DFT results

## RbCuMgS₂ (Cmme)
AM05 results
formation energy: -0.95 eV/atom

## Ni₃AgCu₄In₄ (P3m1)
AM05 results
remark: doubtful: it includes the strain energy of another functional's geometry
formation energy: 0.08 eV/atom

## Rh₇Ag (Fm-3m)
DFT-LDA results
formation energy: 0.16 eV/atom

## NpSe₂ (P4/nmm)
GGA-PBEsol results
formation energy: -0.93 eV/atom